Calculated properties

4H-SiC [P63mc], B on C's site next to interstitial O, 4H polytype, charge 0, spin 1/2, on the hexagonal site of C, about Cs symmetry / PBEsol on HSE06 geometries (remark: this charge is never the stable one) / combined contribution of all boron atoms to the net spin magnetisation: 0.39 electrons / combined contribution of all carbon atoms to the net spin magnetisation: 0.26 electrons / combined contribution of all oxygen atoms to the net spin magnetisation: 0.09 electrons / combined contribution of all silicon atoms to the net spin magnetisation: 0.26 electrons
α-quartz SiO2 [P3221], B on Si's site next to P on Si's site, charge -1, spin 1/2, about C1 symmetry / r²SCAN on HSE06 geometries (remark: this charge is never the stable one) / combined contribution of all boron atoms to the net spin magnetisation: 0.00 electrons / combined contribution of all oxygen atoms to the net spin magnetisation: 0.48 electrons / combined contribution of all phosphorus atoms to the net spin magnetisation: 0.51 electrons / combined contribution of all silicon atoms to the net spin magnetisation: 0.01 electrons
h-BN [P63/mmc], vacancy of B next to interstitial H, at the measured lattice, charge 0, spin 1, about C2v symmetry / PBEsol on HSE06 geometries / combined contribution of all boron atoms to the net spin magnetisation: 0.08 electrons / combined contribution of all hydrogen atoms to the net spin magnetisation: 0.09 electrons / combined contribution of all nitrogen atoms to the net spin magnetisation: 1.83 electrons
diamond cubic Si, defect pair of interstitial Si and a substitutional B atom (Siᵢ–B_Si), spin-1/2 center with charge 0, near-Cs symmetry / hybrid DFT (HSE06) (remark: this charge is never the stable one) / combined contribution of all boron atoms to the net spin magnetisation: 0.36 electrons / combined contribution of all silicon atoms to the net spin magnetisation: 0.64 electrons
monoclinic HfO2 [P21/c], interstitial B, charge 0, spin 1/2, about C1 symmetry / PBEsol on HSE06 geometries (remark: this charge is never the stable one) / combined contribution of all boron atoms to the net spin magnetisation: 0.37 electrons / combined contribution of all hafnium atoms to the net spin magnetisation: 0.31 electrons / combined contribution of all oxygen atoms to the net spin magnetisation: 0.32 electrons
beta-Si₃N₄ [P6₃/m, hexagonal], defect pair of a vacant N site and B replacing Si (Va_N–B_Si), -1 charge state, spin-1/2, at the N site with 3 Si neighbors at an average distance of 1.73 Å, near-Cs symmetry / DD-PBE0 on HSE06 geometries (remark: this charge is never the stable one) / combined contribution of all boron atoms to the net spin magnetisation: 0.01 electrons / combined contribution of all nitrogen atoms to the net spin magnetisation: 0.28 electrons / combined contribution of all silicon atoms to the net spin magnetisation: 0.70 electrons